When an O atom (bonded to 4 In; 2.97 Å from the defect) at an O vacancy (charge 0; the missing O was bonded to 3 In; nearest metals In at 2.1 Å, In at 2.2 Å, In at 2.8 Å, In at 3.6 Å and In at 3.6 Å) in amorphous In-Ga-Zn oxide (In:Ga:Zn = 10:1:1) is calculated with HSE06 on r2SCAN geometries (remark: such values missed their lab check; a learned potential made the glass; it may ionize in a larger cell; includes a lasting rearrangement of the glass), the quadrupole coupling C_Q of ¹⁷O is -2.28 MHz.
When Ru_Al at the Σ5(210)[001] STGB in RuAl (CsCl structure) (2.51 solute atoms per nm²) is calculated with r2SCAN + Landauer transport (remark: this method missed its lab check on pure metals' clean boundaries; the functionals differ on the solute's moment; may not be converged), the specific resistance added to the clean boundary's is 0.3 fΩ m², the specific resistance is 2.10 fΩ m², the mean electron reflection probability is 73.8 % and the Landauer conductance per area is 0.3505 ×10¹⁵ S/m².
When the gas-phase proton-transfer reaction GeH3OH + H2O → GeH2(OH)2 + H2 is calculated with ωB97X-D3(BJ), the reaction entropy at 298 K and 1 bar is -31.6 J/(mol K) and the zero-point contribution to the reaction enthalpy is -11.6 kJ/mol.
We ran HSE06+D3(BJ)//r2SCAN+rVV10 on a 4-atom Mg cluster on bare rutile TiO2(110) (unreacted with the surface) (remark: the same calculation in r2SCAN+rVV10 missed its lab check; the program warned about an electronic state; depends on the slab's thickness) and found that its energy of the heaped or upright form less the flat-lying form is 0.52 eV.
We ran HISS on the Sb_Y defect in cubic Y2O3 (Ia-3) (on the Y site with 6 O neighbours at a mean 2.28 Å, net spin 1 μB at charge +1 and 0 μB at charge 0) (remark: one charge is never the lowest (negative U); such values missed their lab check) and found that its vertical emission energy if radiative (electron capture at charge +1) is 1.62 eV and its vertical photoionization energy (electron release from charge 0) is 4.74 eV.
We ran DD-r2SCAN on the C_B defect in zinc-blende BN (net spin 0 μB at charge +1 and 1 μB at charge 0) (remark: one charge is never the lowest (negative U); such values missed their lab check) and found that its vertical photoionization energy (electron release from charge 0) is 3.25 eV and its vertical emission energy if radiative (hole capture at charge 0) is 3.43 eV.
When the reaction SiH3CH3* → CH3* + SiH3* on Si-terminated MnP-type RhSi(011) (axes b < a < c) precovered with 8.8 CH3 per nm² (1.58 nm² cell) is calculated with harmonic transition-state theory on rev-vdW-DF2 (remark: this method missed its lab check on clean surfaces' barriers; the layer has a lower arrangement that the search missed; counts from the reactant's rearranged layer; the top may be too high, as its layer is in a higher form than the reactant's; the search may have missed a lower arrangement of the layer; only an estimate, as no saddle converged), the log10 of the reaction probability per collision from the gas (300 °C, if the layer doesn't block it) is -31.1.
We ran r2SCAN with a full core hole on an O atom (neighbours Ga at 1.85 Å (which has 4 O), Zn at 1.95 Å (4 O), Zn at 1.98 Å (4 O), Zn at 2.29 Å (5 O)) in Ga-Zn-O in the amorphous phase (Ga:Zn at. ratio 1:5) (defect-free, quenched sample 6, 1 eV broadening, energy scale calibrated to ZnO's measured peak) (remark: such values missed their lab check; a learned potential made the glass) and found that its onset of the O K-edge absorption (where the cross-section reaches 0.25 Mb) is 532.50 eV, its centroid of the O K-edge absorption (over 528 to 548 eV) is 538.47 eV, its peak energy of the O K-edge absorption (1st of 3 peaks) is 535.2 eV, its peak energy of the O K-edge absorption (2nd of 3 peaks) is 537.7 eV and its peak energy of the O K-edge absorption (3rd of 3 peaks) is 543.2 eV.
We ran PBEsol on Os (P63/mmc) (in tension along [2-1-10], other stresses relaxed) and found that its true tensile stress (at 13.8% tensile strain) is 40.0 GPa and its true tensile stress (at 15% tensile strain) is 37.9 GPa.
When an O vacancy near the interface of HfO2/SiO2 on Si(110) (0.5 Å into the amorphous SiO2 from interface 1, the upper (110) face of Si against SiO2, total charge +1, reaction: among the atoms of Si-H-Si, a step that breaks Si-H and forms Si-Si and O-H) is calculated with r²SCAN (remark: one path at one site in one model; a more direct path may be much lower; more than one step, with one saddle converged; the products have a lower arrangement; only H's modes are counted; not checked against measurements), the zero-point correction to the forward barrier (with hydrogen) is -0.082 eV, the zero-point correction to the forward barrier (with deuterium) is -0.058 eV, the zero-point correction to the reverse barrier (with hydrogen) is -0.122 eV, the zero-point correction to the reverse barrier (with deuterium) is -0.087 eV, the zero-point correction to the reaction energy (with hydrogen) is 0.040 eV and the zero-point correction to the reaction energy (with deuterium) is 0.029 eV.
When Fe on Ga's site at the Ga core of the 90° Shockley partial in GaSb (F-43m) (Burgers vector 1/6⟨112⟩, line along ⟨110⟩, glide plane (111), core structure: glide set, with the double-period reconstruction, one defect per 17.3 Å of line) is calculated with r²SCAN (remark: not checked against measurements), the most stable charge state (at the core, Fermi level at mid-gap) is -1 e, the most stable charge state (in the bulk, Fermi level at mid-gap) is -1 e and the transition level above the bulk valence band (0/-1, in the bulk) is 0.12 eV.
We ran HSE06 ΔSCF on r2SCAN+rVV10 geometries on a Zr atom (bonded to 3 N and 5 C) of intact adsorbed ZrCp(NMe2)3 on bare Ge(100), with buckled dimers (p(2×2)) (coverage 0.78 per nm²) (remark: its lab check passed, but had no case like this; its calibration, in a metal, may not carry over; less sure, as electrons probably drifted into a level that the hole pulls down; less sure for a transition metal in a compound) and found that its core-level Zr 3d5/2 binding energy (from the vacuum level of the adsorbate-free surface, calibrated to one measured line) is 186.68 eV.
We ran DD-PBE0 on r2SCAN geometries on the Ni interstitial defect in hydrogenated a-C with 36 at.% H (charge 0, mean over cells' lowest sites) (remark: not checked against measurements; the glass is a bond-switching model) and found that its solution energy (against a free Ni atom) is -2.43 eV.
We ran ωB97X-D3(BJ) on the gas-phase abstraction In(CH3)3 + O → In(CH2)(CH3)2 + OH and found that its Hirshfeld charge on the In in the first product is 0.58 e, its O-H distance (new bond in the second product) is 0.98 Å, its O-H Mayer bond order (new bond in the second product) is 0.99 and its Hirshfeld charge on the O in the second product is -0.17 e.
We ran binary-encounter-Bethe (BEB) theory on G0W0 levels//ωB97X-D3(BJ) on gaseous WFCl5 (name: pentachlorofluorotungsten) (remark: not checked against measurements) and found that its total electron-impact ionization cross section at 100 eV is 21.6 Å², its total electron-impact ionization cross section at 200 eV is 17.1 Å², its total electron-impact ionization cross section at 500 eV is 9.99 Å² and its total electron-impact ionization cross section at 1000 eV is 6.04 Å².
When an O atom (bonded to 1 Ga and 3 Zn; 2.67 Å from the defect) at an O vacancy with one H 2.2 Å away (charge -1; as H on metal; the missing O was bonded to 2 Ga and 2 Zn; the metals nearest to the vacant site are Ga at 1.4 Å, Ga at 1.6 Å, Zn at 2.1 Å, Zn at 2.6 Å and Zn at 2.7 Å) in Ga-Zn-O in the amorphous phase (Ga:Zn at. ratio 1:1) is calculated with r²SCAN (remark: such values missed their lab check; a learned potential made the glass; metals trap two of the electrons), the quadrupole coupling C_Q of ¹⁷O is 2.57 MHz and the field-gradient asymmetry η is 0.56.